Computed values

* Ag at the Σ5 (210)[001] symmetric tilt grain boundary in fcc Cu, solute coverage of 1.17 nm⁻²: RPBE (remark: the same calculation in r2SCAN missed its lab check) lowest segregation energy E_seg,min with respect to the most stable solute site in bulk Cu (negative if bound) -0.49 eV